DFT results

Compound, Space group, experiment, Functional, Remark, Result
KBa2NbO6, "C2/c, No. 15", -, DFT-r2SCAN, -, heat of formation -2.59 eV per atom
trimagnesium dinitride, "R-3, No. 148", Mg3N2 (Ia-3): formation enthalpy = -461.2 kJ/mol (298 K), DFT-r2SCAN, -, heat of formation -0.72 eV per atom
AlCuSi2P4, "Pc, No. 7", -, HISS, -, calculated electronic band gap at the HISS level 2.12 eV; calculated HISS minimum direct gap minus fundamental gap 0.12 eV
Cu12Sb3AsS16, "Amm2, No. 38", -, r2SCAN+rVV10, -, net magnetic moment μ 0.00 Bohr magnetons per atom
radium nitrate, "Pa-3, No. 205", -, r2SCAN+rVV10, -, B_0 20 GPa
La23GdO31Cl8F, Cm, -, DFT-HSE06, -, calculated bandgap energy 1.15 eV
TaTiCsO5, "Pnma, No. 62", -, DFT-HSE06, -, calculated bandgap energy 4.70 eV
PaO4B (010), "C2/m, No. 12", -, r2SCAN+rVV10, perhaps lowered by a distortion, surface energy γ 0.44 J m-2
Mo6YLiS8, "P-1, No. 2", -, r2SCAN+rVV10, -, theoretical density 5.54 g/cm^3; energy relative to the most stable decomposition products 26 meV atom⁻¹; atomisation energy per atom 5.26 eV per atom
Cs2AuH2, Cmce, -, r2SCAN+rVV10, -, theoretical density 4.10 g/cm^3; energy relative to the most stable decomposition products 57 meV atom⁻¹; atomisation energy per atom 2.26 eV per atom; DOS at E_F 0.29 per eV per atom
germanium, "R-3m, No. 166", -, DFT-HSE06, -, calculated bandgap energy 0.00 eV
IrAgO3, "Fd-3m, No. 227", -, DFT-r2SCAN, -, heat of formation -0.61 eV per atom
UCuO2Cl4, "P-1, No. 2", -, DFT-r2SCAN, -, theoretical density 4.35 g/cm^3; energy relative to the most stable decomposition products 59 meV atom⁻¹; atomisation energy per atom 4.39 eV per atom
cobalt orthotellurate, "R3, No. 146", -, r2SCAN+U+rVV10, -, theoretical density 6.21 g/cm^3
Li20Al4H7F25, R3, -, DFT-HSE06, -, calculated smallest valence-to-conduction band separation at the same k-point 6.39 eV
GaScS3, "P3c1, No. 158", -, r2SCAN+rVV10, -, E_exf per unit area 20.2 meV/Å^2